Computed values

According to DFT-PBEsol, Al5PSb4 (R3m) has a formation energy of -0.16 eV atom⁻¹. At the DFT-r2SCAN level, Sc2Pd2ZnAu (Amm2) shows a formation energy of -0.83 eV atom⁻¹. At the PET-OMat-S (machine-learned potential) level, Ni2CuPb (I4/mmm) shows a formation energy of 0.17 eV atom⁻¹. According to PET-OMat-S (machine-learned potential), NbCo3Si4 (R3) has a formation energy of -0.35 eV atom⁻¹. At the optPBE-vdW level, HfPdNi (I4mm) shows a formation energy of -0.62 eV atom⁻¹. According to vdW-DF, In4Al3As2Bi5 (R3m) (remark: doubtful: it includes the strain energy of another functional's geometry) has a formation energy of -0.05 eV atom⁻¹. At the DFT-PBEsol level, BaSrW2O8 (I-4m2) shows a formation energy of -2.66 eV atom⁻¹. At the PET-OMAD-S (machine-learned potential) level, Cu2AlBS4 (I-4) shows a formation energy of -0.62 eV atom⁻¹. According to DFT-PBEsol, Rb2KAu3Bi2 (R-3m) has a formation energy of -0.30 eV atom⁻¹. According to DFT-HSE06, Au2In2PdSb (R3m) has a formation energy of -0.21 eV atom⁻¹. At the DFT (LDA) level, In2Ga4NP4As (P1) shows a formation energy of -0.32 eV atom⁻¹. At the DFT-HSE06 level, La2YScO6 (P-6m2) shows a formation energy of -3.40 eV atom⁻¹. According to RPA@r2SCAN, SrWF6 (P312) has a formation energy of -3.04 eV atom⁻¹. At the DFT (LDA) level, InBr2I (C2/m) shows a formation energy of -0.66 eV atom⁻¹. At the MACE-MPA-0 (machine-learned potential) level, LaScOTe2 (P4/nmm) shows a formation energy of -2.15 eV atom⁻¹. At the DFT-PBEsol level, Sn3GeSe8 (C2) shows a formation energy of -0.25 eV atom⁻¹.